Crystal; Case; Theory; Remark; Baseline mean ICOHP per surviving Al–N back bond, prior to modification, surface Al that goes on to bond 1 added F [eV]; ICOHP_avg,after of retained Al–N back bonds for surface Al coordinated by 1 added F [eV]
AlN(0001), with NH2 on three in four of the top Al atoms and NH3 on the rest, after adsorbing 4.0 HF per nm²; 1.00 nm² cell; r2SCAN+rVV10; "from a provisional projection; the polar slab has an unscreened field"; -5.66; -5.72